Computed values

Calculations on MnRhPtGa [F-43m] with r²SCAN (remark: without LO-TO splitting) yield a highest optical phonon frequency at Γ of 238 cm⁻¹.